Calculated properties

CH3CNHCH2* → CH3CNHCH* + H* on Rh(111) / RPBE//rev-vdW-DF2 / activation barrier from the adsorbed reactant: 0.36 eV
isolated system of one neutral silver atom and one neutral antimony atom, lowest-energy electronic solution found, interaction potential in units of the bare nucleus–nucleus Coulomb energy / scalar-relativistic r2SCAN (remark: not checked against measurements) / screening function (0.8 Å apart): 0.0155 / screening function (0.9 Å apart): 0.0110 / screening function (1 Å apart): 0.00789 / screening function (1.1 Å apart): 0.00565 / screening function (1.2 Å apart): 0.00395 / screening function (1.3 Å apart): 0.00274
V_O with 2 La replacing 2 adjacent Hf near the a-HfO2/a-InGaZn4O7 interface, 0.2 Å from interface 1 on the amorphous HfO2 side / TASK (remark: one site in one model; shallow levels aren't counted) / stable charge with the Fermi level at the VBM of amorphous InGaZn4O7: 2 e / stable charge with the Fermi level at the CBM of amorphous InGaZn4O7: 0.00 e
Ge-substituted ZrO2 (monoclinic, P21/c) with a Ge cation fraction of 6.25%, -3% biaxial strain relative to the polar phase's (001) plane, lowest-energy orientation for this phase, one Zr30Ge2O64 SQS cell / HSE06 on r2SCAN+rVV10 geometries (remark: not checked against measurements) / energy relative to the polar Pca21 film: -62.2 meV per formula unit
bare CoSi2(111), ending in a Si-Co-Si trilayer, C atom (bonded to 3 H and S) of intact adsorbed MeSH, coverage 0.91 per nm² / r2SCAN on r2SCAN+rVV10 geometries / Bader charge of C (ground state): -0.14 e / Bader charge of C (with the core hole, counting its charge): -1.14 e / adsorbate's gain of Bader electrons with the core hole (which overstates the charge transfer): 0.57
O vacancy near the amorphous SiO2/amorphous InGaZnO4 interface (model 2), 1.3 Å into the amorphous InGaZnO4 from interface 2, total charge +1, reaction: H in the O vacancy → the vacancy + H on a nearby anion / r2SCAN + transition-state theory with a kT/h prefactor (remark: one path at one site in one model; not checked against measurements) / log10 of the zero-point-corrected forward rate per second (at 125 °C): -2.4 / log10 of the zero-point-corrected forward rate per second (at 400 °C): 4.1
(110) ZnF2 surface, reaction Zn* + 2 F* + C2H6(g) → Zn vacancy + ZnF(C2H5)(g) + HF(g) at a top Zn atom (originally bonded to 5 F), surface area of 1.65 nm² per cell / r2SCAN+rVV10 (remark: this method missed its lab check on which materials etch) / overall reaction energy per atom removed: 4.74 eV
amorphous SiO2 surface with an OH density of 4.1 nm⁻², reaction C6H15OSi* + H* → C6H16OSi at a full inhibitor layer of butyl(dimethylamino)dimethylsilane (bound by SiMe2(nBu)(NMe2) + H* → SiC6H15* + C2H7N; 2.1 per nm²), A = 1.45 nm² per cell / r2SCAN+rVV10 (remark: this method missed its lab check on layers' densities and losses; one patch of a glass that a learned potential made; the slab has a lower form) / reaction energy (to the adsorbed products): 2.03 eV / reaction energy (to the separated products): 2.97 eV / desorption energy of the gaseous product: 0.94 eV
gaseous IrO3, name: iridium trioxide / ωB97M-V//ωB97X-D3(BJ) (remark: not checked against measurements) / vertical electron affinity: 3.12 eV / adiabatic electron affinity: 3.33 eV
corundum (alumina), Si-vacancy pair (SiAl–VAl), charge 0, spin 1, about C1 symmetry, nucleus: O with 3 Al at 1.77 to 1.85 Å, 3.11 Å from the atom with the most spin / r2SCAN on HSE06 geometries (remark: in a test radical the isotropic part was over 25% off the all-electron value) / isotropic ¹⁷O hyperfine coupling a: -12.0 MHz / axial ¹⁷O hyperfine coupling b (A∥ = a + 2b): -10.1 MHz
gaseous As(SiMe3)Cl2, name: dichloro(trimethylsilyl)arsine / PBE0-D3(BJ)//ωB97X-D3(BJ) (remark: not checked against measurements) / vertical ionization energy: 8.61 eV / adiabatic ionization energy: 8.11 eV / adiabatic electron affinity: 1.63 eV / anion vertical detachment energy: 3.50 eV
PH3 adsorbed on Si(100)-(2×1), with one OH and one H on each dimer, and every OH on the same side of the row, coverage 0.85 per nm², intact / r2SCAN+rVV10 / deformation energy of the surface: 0.06 eV / deformation energy of the adsorbate: 0.01 eV / interaction energy of the deformed adsorbate and surface: -0.39 eV / nonlocal dispersion term of the adsorption energy: -0.13 eV / zero-point energy change on adsorption: 0.05 eV / highest harmonic wavenumber of the adsorbate: 2447 cm-1
B33 HfPt, geometry optimized at the r²SCAN level, axis convention a < c < b / LAK (remark: the lattice has imaginary phonons at 295 K in one or more functionals) / product ρλ of resistivity and mean free path (constant mean free path, along a): 13.0 ×10⁻¹⁶ Ω m² / product ρλ of resistivity and mean free path (constant mean free path, along b): 20.1 ×10⁻¹⁶ Ω m² / product ρλ of resistivity and mean free path (constant mean free path, along c): 20.1 ×10⁻¹⁶ Ω m² / product ρλ of resistivity and mean free path (constant mean free path, from the conductivity's mean over directions): 17.0 ×10⁻¹⁶ Ω m²
C on O's site near the interface of amorphous Al2O3 on amorphous InGaZnO4, 2.8 Å into the amorphous InGaZnO4 from interface 1 / TASK (remark: one site in one model; shallow levels aren't counted; includes a wider rearrangement of the stack) / stable charge across the gap of amorphous InGaZnO4: 4 e
3C-SiC (F-43m) with Te on 1.56% of the C sites (7.6×10²⁰ cm⁻³), periodic array of neutral dopants, at the undoped r2SCAN lattice, no spin-orbit coupling / LAK on r2SCAN geometries (remark: not checked against measurements; the mass is rough, as the band is strongly mixed) / band velocity relative to the undoped band's (corrected for the array's band folding, at the Fermi surface): 1
amorphous In-Ga-Zn oxide (In:Ga:Zn = 1:3:2), O atom (bonded to 1 In, 1 Ga and 1 Zn at 1.87 to 2.07 Å), defect-free, quenched sample 2 / HSE06 on r2SCAN geometries (remark: such values missed their lab check; a learned potential made the glass) / quadrupole coupling C_Q of ¹⁷O: 3.02 MHz
Al [Fm-3m], Mo-H pair (Mo on Al's site and interstitial H), 108-site supercell, 1.77 Å apart, sharing 3 host neighbours, H beside 3 Al / RPBE on rescaled r2SCAN geometries (remark: not checked against measurements; takes r2SCAN's k-mesh correction, which is too large for this functional) / binding energy (positive if they attract): 0.054 eV
amorphous WO3 surface bearing 4.1 OH groups per square nanometer, a model of the native oxide on W metal, reaction C3H9OSi* + H* → C3H10OSi at a full inhibitor layer of (dimethylamino)trimethylsilane (bound by SiMe3(NMe2) + H* → SiC3H9* + C2H7N; 2.7 per nm²), A = 1.46 nm² per cell / transition-state theory on HSE06-D3(BJ)//r2SCAN+rVV10 (remark: r2SCAN+rVV10 missed its lab check on layers' densities and losses; no saddle was found; one patch of a glass that a learned potential made; the loss may only thin the layer) / log10 of the net rate per site in s⁻¹, ignoring competing reactions (150 °C): -11.8 / log10 of the net rate per site in s⁻¹, ignoring competing reactions (250 °C): -5.9 / log10 of the net rate per site in s⁻¹, ignoring competing reactions (350 °C): -1.8 / log10 of the net rate per site in s⁻¹, ignoring competing reactions (450 °C): 1.1
an isolated pair of neutral Zr and Sb atoms, lowest electronic state found, spin-unrestricted / scalar-relativistic r2SCAN / expectation value of S² (0.8 Å apart): 0.75 / expectation value of S² (0.9 Å apart): 0.75 / expectation value of S² (1 Å apart): 0.75 / expectation value of S² (1.1 Å apart): 0.75 / expectation value of S² (1.2 Å apart): 1.26 / expectation value of S² (1.3 Å apart): 3.76
the gas-phase dissociative ionization e⁻ + HfI3 → HfI2 + I⁺ + 2 e⁻ / r2SCAN-D4//ωB97X-D3(BJ) (remark: not checked against measurements; includes a large, rough spin-orbit shift) / thermochemical threshold energy at 0 K: 14.27 eV
hydrolytic Si–N scission by liquid H2O in a Si(NH2)2F-N(SiH3)2 cluster representing silicon nitride, in neat water with 3 additional explicit waters, associative route / LC-ωPBE-D3(BJ)/SMD//B3LYP-D4 (remark: this method missed its lab check) / Gibbs energy of the fourth transition state relative to the separated reactants (Si-O forms and H transfer, 25 °C): 34.3 kJ/mol / Gibbs energy of the fourth intermediate relative to the separated reactants (adduct, 25 °C): -49.1 kJ/mol / Gibbs energy of the fifth intermediate relative to the separated reactants (adduct, 25 °C): 14.4 kJ/mol / Gibbs energy of the sixth transition state relative to the separated reactants (H transfer, 25 °C): 20.3 kJ/mol / Gibbs energy of the sixth intermediate relative to the separated reactants (adduct, 25 °C): 16.8 kJ/mol / Gibbs energy of the product complex relative to the separated reactants (25 °C): -45.3 kJ/mol
the reaction Si2* → 2 Si* on Si-terminated NiSi2(111) / harmonic transition-state theory on rev-vdW-DF2 (remark: this method missed its lab check on barriers; an adsorbate's atoms are at most weakly bonded to each other) / log10 of the forward rate constant in s⁻¹ (200 °C): 12.1 / log10 of the forward rate constant in s⁻¹ (300 °C): 12.2 / log10 of the forward rate constant in s⁻¹ (400 °C): 12.2
amorphous In-Ga-Zn-O (In:Ga:Zn = 1:2:1), In atom (neighbours O at 2.09, 2.11, 2.15, 2.17 and 2.34 Å; nearest metal Ga at 3.04 Å; 4.83 Å from the defect) at an O vacancy holding two H (charge +1; as H2; the missing O was bonded to 1 In, 1 Ga and 1 Zn; nearest metals Ga at 2.0 Å, Zn at 2.0 Å, In at 2.9 Å, Ga at 3.1 Å and Ga at 3.2 Å) / HSE06 on r2SCAN geometries (remark: not checked against measurements; a learned potential made the glass; this method's Ga and In couplings were 30 to 70% too small in two measured radicals; the isotropic part lacks core polarization; this form is never the stable one in HSE06) / isotropic ¹¹⁵In hyperfine coupling: 107 MHz / principal ¹¹⁵In hyperfine value (smallest in size): 105 MHz / principal ¹¹⁵In hyperfine value (middle in size): 106 MHz / principal ¹¹⁵In hyperfine value (largest in size): 109 MHz
ML SnTe (structure type: SnS), armchair lattice constant changed by -2%, zigzag unchanged, internal coordinates relaxed from a polar input structure / PBEsol with spin-orbit coupling (remark: not checked against measurements; it has no polar well) / valence band maximum relative to the vacuum above (at 0.80 of the way from Γ to Y): -3.745 eV / conduction band minimum relative to the vacuum above (at 0.80 of the way from Γ to X): -3.542 eV